Calculated properties

Y3Si5(0001)/Si(111) contact with Ge dopant atoms on interfacial Si sites, incorporated dose: 1.3x10^14 at/cm2 by HSE06 hybrid DFT (remark: an idealized interface; the same calculation in r2SCAN failed its lab check) -> electron barrier height 0.18 eV, barrier height for hole injection from the contact 0.97 eV
P63/mmc AuSn(10-10) on Pmc21 AlInN2(010) [wurtzite (10-10)] by r2SCAN+rVV10 with HSE06 band edges (remark: this method failed a lab check: a barrier's change between two metals on one substrate) -> n-type SBH 0.65 eV, p-type SBH 1.86 eV
P4/mmm BaNb7O9(001) on C2/m Ga2O3(100) by r2SCAN+rVV10 with HSE06 band edges (remark: this method failed a lab check: a barrier's change between two metals on one substrate) -> n-type SBH 0.11 eV, p-type SBH 4.06 eV
Cd2SeTe(001)–ScH2 interface by r2SCAN with HSE06 band edges (remark: this method failed its lab check) -> n-type SBH -0.07 eV, p-type SBH 1.17 eV
Ru(0001) on top of Mo3Ga(111) by r2SCAN+rVV10 -> work of separation W_sep 5.05 J/m², closest atomic contact across the interface 2.51 angstrom, work function of the film minus that of the substrate 1.16 eV
Si(111)–Ca3Au interface by r2SCAN meta-GGA -> γ_int -0.28 J/m²
Ga- or In-site Be at the In0.25Ga0.75As-on-GaAs(001) interface, incorporated dose: 1.56x10^14 at/cm2 by r2SCAN meta-GGA -> E_rel (Ga site, In0.25Ga0.75As interior, main interface site = 0) 0.00 eV
SiGe(001)–ErPt2 interface by r2SCAN meta-GGA -> γ_int 0.13 J/m²
CoPt(100)/RuSi(110) interface by r2SCAN+rVV10 with HSE06 band edges (remark: this method failed a lab check: a barrier's change between two metals on one substrate) -> n-type SBH 0.41 eV, p-type SBH 0.28 eV
CuAl2(110) on top of PbO(100) by r2SCAN+rVV10 (remark: this method failed a lab check: work of separation) -> work of separation W_sep 0.64 J/m²
ZnO(10-10)–MgCu2 interface by r2SCAN with HSE06 band edges (remark: this method failed its lab check) -> n-type SBH -0.02 eV, p-type SBH 2.52 eV
Pb(001) bonded to MoN(10−10) (δ-MoN type) by r2SCAN+rVV10 -> work of separation W_sep 0.90 J/m², work of adhesion (capped at twice the metal surface energy) 0.90 J/m², Young–Dupré contact angle 21 °, interfacial distance 2.18 angstrom